{"compound": "one adsorbed Mo atom on an Pd(111) substrate", "method": "GGA-PBEsol", "remark": "functionals disagree on its spin", "nearest-neighbor Pd distance at the saddle point of the minimum-barrier hop [angstrom]": 2.26, "height above the topmost atom of the clean surface at the saddle point of the lowest-barrier hop [angstrom]": 1.46, "QTAIM (Bader) charge at the saddle point of the lowest-barrier hop [e]": 0.84, "magnitude of the Hirshfeld atomic spin population N↑ − N↓ of the adatom at the easiest hop's saddle point [μB]": 0.00}